Simulation summary

Sn2GeSi3N8 (Pm) (+1.5% biaxial strain in the (001) plane) was studied in revPBE+D3(BJ), where its calculated E_gap equals 2.14 eV.